Calculated properties

Q: What does HSE06 on r²SCAN geometries give for an H atom (neighbours Zn at 1.68 Å (which has 4 O), Zn at 1.75 Å (3 O); nearest O at 2.50 and 2.62 Å) at interstitial H (charge -1; as H on metal; nearest metals Zn at 1.7 Å, Zn at 1.8 Å, Zn at 2.9 Å, In at 3.0 Å and Ga at 3.6 Å) in amorphous InGaZnO4 of low density (5.24 g/cm³) (remark: such values missed their lab check, which had only other elements; a learned potential made the glass; usually not the lowest form at this charge; includes a lasting rearrangement of the glass)?
A: The C_Q (e²qQ/h) of ²H is -0.038 MHz and the EFG asymmetry parameter η is 0.67.